DFT results

Formula, Case, Theory, Remark, Result
Si(100)-(2×1):F with one F per dimer atom, "etch step F2(g) → F (on a further Si and a further Si) + F (on the site's neighbour Si), with the surface's Si-Si parted (the first reaction of F2 near the Si-Si back bond of (*Si)2(*SiF)SiF; biaxially strained by +2%), computational cell spanning 1.23 nm² in the surface plane", r2SCAN+rVV10, "its k-points omit Γ, so the gap may be too wide", "theoretical band gap of the thin slab before the reaction step, including surface states 1.39 eV; theoretical gap between the highest occupied and lowest unoccupied levels of the thin slab with adsorbed products, including surface states 1.26 eV"
noncrystalline SiO2 surface with 4.1 OH per 100 Å², "etch step (*O)SiCl3 + HCl(g) + H2O(g) → *OH + H2O(g) + SiCl4(g) (HCl breaking the last Si-O back bond, with H2O as the proton's relay; once the site has reacted with 2 HCl), site: Si, initial bonds: O 1.61 Å, Cl 2.01 Å, Cl 2.03 Å, Cl 2.04 Å, bond broken: 1.61 Å, cell area: 1.45 nm²", RPBE//r2SCAN+rVV10, "not checked against measurements; a proton is already shared or passed in the adsorbed state; one patch of a glass that a learned potential made; one site of one small amorphous model; the surface is metastable, as it has a lower form", ΔE_ads of the co-adsorbed reactant pair (negative if favorable) -0.38 eV
amorphous In-Ga-Zn oxide (In:Ga:Zn = 2:1:1), "Ga atom (bonded to 4 O; 3.75 Å from the defect) at an O vacancy holding two H (charge 0; as two H on metals; the missing O was bonded to 4 In; nearest metals In at 1.9 Å, In at 2.4 Å, In at 2.6 Å, In at 3.5 Å and In at 3.6 Å)", DFT-r2SCAN, not checked against measurements; a learned potential made the glass; includes a lasting rearrangement of the glass; with the core hole its sign may differ, initial-state Ga 1s binding energy relative to the average for gallium in the defect-free film 0.33 eV; initial-state ΔBE(Ga 1s) vs. the same atom without the defect -0.01 eV
SiO2 on polar 4H-SiC surfaces, O atom (bonded to 2 Si at 1.58 to 1.84 Å with an angle of 115°; 1.8 Å from the defect's centre; 3.0 Å into the amorphous SiO2 from the interface at the Si face (0001) of 4H-SiC) at a Si dangling bond (backed by three O) (charge -1; 4.7 Å into the amorphous SiO2 from the interface at the Si face (0001) of 4H-SiC) in a stack, PBEsol ΔSCF on HSE06 geometries, atoms' shifts narrowly missed their lab check; one small model of the interface, "O 1s chemical shift from the average binding energy in the bulk-like region of the amorphous SiO2 in the absence of the defect -2.58 eV; initial-state O 1s CLS vs. the mean line of the defect-free a-SiO2 interior -1.87 eV; total minus initial-state O 1s BE shift, both measured from the mean line inside the amorphous SiO2 with the defect absent -0.71 eV"